Computed values

| compound | symmetry | method | theoretical HOMO-LUMO energy gap ΔE_HL [eV] |
|---|---|---|---|
| Hg4Se3Te | Pmn21 | r2SCAN | 0.000 |